First-principles data

1. Cu(001)–TiN(001) (rock salt structure) interface: r2SCAN+rVV10 work of separation 1.83 J m-2, W_ad (capped at 2γ_metal) 1.83 J m-2, Young–Dupré contact angle 95.4 degrees, equilibrium interfacial distance d_0 2.34 Å
2. I4mm Pb2ZrTiO6(110) [perovskite (100)] on Pm-3m BaSnO3(100): r2SCAN+rVV10 work of separation 2.67 J m-2, minimum distance across the interface d_min 1.97 Å, interfacial dipole shift 1.82 eV
3. BaSnO3(110) covered by Pt2Si(112), coincidence cell 3: r2SCAN+rVV10 with HSE06 band edges (remark: this method failed a lab check: a barrier's change between two metals on one substrate) n-type SBH -0.0512 eV, p-type SBH 2.64 eV
4. I4/mmm Cs2HgO2(001) on Fm-3m PbS(100): r2SCAN+rVV10 work of separation 0.313 J m-2, minimum distance across the interface d_min 3.52 Å, interfacial dipole shift -0.955 eV
5. cubic LaAlO3(110) covered by Ag2O(110): r2SCAN+rVV10 work of separation 1.19 J m-2, minimum distance across the interface d_min 2.21 Å, interfacial dipole shift -0.421 eV
6. LaSF(001) covered by LiCl(100): r2SCAN+rVV10 work of separation 0.246 J m-2, minimum distance across the interface d_min 2.68 Å, interfacial dipole shift -0.419 eV
7. cubic GaN(100) covered by Au(100): r2SCAN+rVV10 minimum distance across the interface d_min 2.13 Å, interfacial dipole shift -2.07 eV
8. LaCuO3 (Pbcm): r2SCAN+U bulk modulus K 126 GPa
9. CdF2(111) covered by Nb3Pt(111): r2SCAN+rVV10 (remark: this method failed a lab check: work of separation) work of separation 2.20 J m-2
10. Zn8TeSe7 (F-43m, no. 216): r2SCAN high-frequency dielectric constant ε_∞ (r2SCAN) 6.63
11. Si2N2O(110) covered by YAlO3(100): r2SCAN+rVV10 work of separation 1.84 J m-2, minimum distance across the interface d_min 1.66 Å, interfacial dipole shift -0.315 eV
12. Ag on Ge(110): r2SCAN interfacial energy γ 0.832 J m-2
13. CaF2(111) covered by TiAl3(001), coincidence cell 2: r2SCAN+rVV10 with HSE06 band edges (remark: this method failed a lab check: a barrier's change between two metals on one substrate) n-type SBH 2.28 eV, p-type SBH 7.21 eV
14. I-42d CuAlS2(101) on P63mc ZnO(11-20): r2SCAN+rVV10 with HSE06 band edges VBM of CuAlS2 relative to ZnO 1.19 eV, CBM of CuAlS2 relative to ZnO 1.80 eV
15. cubic CdSe(110)/LaOS(201): r2SCAN+rVV10 with HSE06 band edges VBM of CdSe relative to LaOS -0.607 eV, CBM of CdSe relative to LaOS -1.73 eV
16. CuInS2(110) covered by Ca3WO6(010): r2SCAN+rVV10 work of separation 1.09 J m-2, minimum distance across the interface d_min 1.98 Å, interfacial dipole shift -0.910 eV
17. BAs(110)/cubic CdS(110): r2SCAN+rVV10 with HSE06 band edges VBM of BAs relative to CdS 1.74 eV, CBM of BAs relative to CdS 1.38 eV
18. Ba2NF(10-14) covered by NaBr(100): r2SCAN+rVV10 work of separation 0.520 J m-2, minimum distance across the interface d_min 2.61 Å, interfacial dipole shift 1.31 eV
19. V(110)–Ga-terminated Ti2GaC(0001) (211 MAX structure) interface: r2SCAN+rVV10 work of separation 4.11 J m-2, W_ad (capped at 2γ_metal) 4.11 J m-2, Young–Dupré contact angle 66.0 degrees, equilibrium interfacial distance d_0 2.14 Å
20. Pm-3m SrMg(110) on F-43m ZnS(110): r2SCAN+rVV10 minimum distance across the interface d_min 2.51 Å, interfacial dipole shift -1.97 eV
21. BaSiF6(11-20) covered by Rb2O(111): r2SCAN+rVV10 work of separation 0.470 J m-2, minimum distance across the interface d_min 2.36 Å, interfacial dipole shift -2.56 eV
22. Ni2Si/BeTe(110): r2SCAN with HSE06 band edges (remark: this method failed a lab check: a barrier's change between two contacts on one III–V crystal; this method failed a lab check: a barrier's change between two nitrides or other such compounds on Si or Ge) n-type SBH 1.73 eV, p-type SBH 0.675 eV
23. monoclinic HfO2(11-1) covered by PtGe2(010): r2SCAN+rVV10 minimum distance across the interface d_min 1.84 Å, interfacial dipole shift 0.306 eV
24. I-42d AgInSe2(101) on P3121 GeO2(10-10): r2SCAN+rVV10 with HSE06 band edges VBM of AgInSe2 relative to GeO2 2.95 eV, CBM of AgInSe2 relative to GeO2 -1.60 eV